DFT-r2SCAN run on In4P2BiSb (space group Pmm2) finished: cell volume per atom = 30.9 Å³/atom